Pb<sub>5</sub>H<sub>10</sub>N<sub>2</sub>Te<sub>2</sub> (C2/c), at 6 GPa | HSE | mean electron mass 0.41 m_e